At the DFT (PBE) level, the (100) facet of Ni2 P2 Y1 [I4/mmm, No. 139] (7.7 Å thick film) (remark: doubtful: it includes the strain energy of another functional's geometry) shows a surface energy γ of 1.60 J/m².

At the GLLB-SC level, the (010) surface of SnSi2Ge3 [Imm2] (12.1 Å film, hydrogen-capped) shows a computed direct gap E_g,dir of 1.023 eV.

At the PET-MAD-S 1.6+D3(BJ) (machine-learned potential) level, a sheet of ZrNCl [R-3m] (1 layer) shows a cleaving energy of 0.26 J/m².

According to DFT (PBE), Sb incorporated on the Pb sublattice (Sb(Pb)) (site 3 of 3) in O9 Pb3 Ti2 Zr1 [P4mm, No. 99] (on 1 of 6 sublattice sites) has a computed largest gap near E_F of 2.047 eV and a computed E_LUMO − E_HOMO of 0.000 eV.